- Ta3Ir6CuAu2 (Immm): DFT (r2SCAN) average distance d_avg from Au to the 12 nearest atoms 2.807 Å
- Ag5AuZn4 (C2): DFT (PBEsol) average distance d_avg from Au to the 12 nearest atoms 2.833 Å, average distance d_avg from Ag to the 12 nearest atoms 2.820 Å
- Cu2AuAg6Sn3 (C2/m): DFT (PBEsol) average distance d_avg from Au to the 12 nearest atoms 2.926 Å, average distance d_avg from Cu to the 12 nearest atoms 2.895 Å